Computed values

- (111)-oriented Heusler Ni2ZnGe surface, a half layer of Zn termination above Ni: r2SCAN E_surf 1.5 J m-2
- tetragonal Ba2MgSi2O7 (barium magnesium disilicate) (P-421m), substitutional Al impurity at the Mg site (Al_Mg): r²SCAN with HSE06 band edges (0/+) donor level above the valence band 5.85 eV, (0/+) donor level below the conduction band 0.42 eV, (−/0) acceptor level above the valence band 5.98 eV, (−/0) acceptor level below the conduction band 0.29 eV